Calculated properties

## Ba2PtAl2 (space group R-3m)
DFT (PBEsol) results
near-Fermi-level density of states (DOS, window half-width ≈ 0.2 eV): 1.072 states/eV per atom
elastic modulus C$_{11}$: 88.83 GPa
elastic modulus C$_{12}$: 33.91 GPa
elastic modulus C$_{13}$: 3.22 GPa
elastic modulus C$_{33}$: 28.71 GPa
elastic modulus C$_{44}$: -7.40 GPa

## Nb$_{3}$Cr (space group Fm-3m), (110) slab, 11.2-Å-thick slab
HSE06 hybrid DFT results
theoretical band gap E$_{g}$: 0.00 eV

## Ti$_{3}$Ir$_{2}$CuGaAl$_{2}$ (space group Amm2)
r2SCAN+SOC results
ΔH$_{f}$: -0.75 eV per atom

## YInSe3 (space group P21/m)
HSE06 hybrid DFT results
theoretical band gap E$_{g}$: 2.25 eV

## BiSb$_{2}$GaTe$_{6}$ (space group Cm), two-dimensional (2D) nanosheet, 2-layer
HSE06+D3 results
cleavage energy: 0.24 J/m^2

## V$_{7}$Rh (space group I4/mmm), (100) slab, 6.3-Å-thick slab
r2SCAN+SOC results
near-Fermi-level density of states (DOS, window half-width ≈ 0.2 eV): 1.281 states/eV per atom

## La3Ni (space group Pnma), (100) surface, 10.5 Å film
AM05 results
near-Fermi-level density of states (DOS, window half-width ≈ 0.2 eV): 1.348 states/eV per atom

## Sc$_{2}$S$_{3}$ (space group C2/c), (010) slab, 5.4-Å-thick slab
DFT (PBEsol) results
surface energy per unit area: 0.59 J/m^2